Calculated properties

We ran r2SCAN+rVV10 on non-crystalline Sb49Te32In19 (remark: a learned potential made the glass; this method failed its lab check; its conductivities tend to be low) and found that its harmonic Allen-Feldman heat conductivity at 300 K is 0.170 W/(m·K) and its 300 K thermal diffusivity is 0.138 mm²/s.

When non-crystalline S79As15Ge6 is calculated with r2SCAN+rVV10 (remark: a learned potential made the glass; this method failed its lab check; its conductivities tend to be low), the harmonic Allen-Feldman heat conductivity at 300 K is 0.166 W/(m·K) and the 300 K thermal diffusivity is 0.122 mm²/s.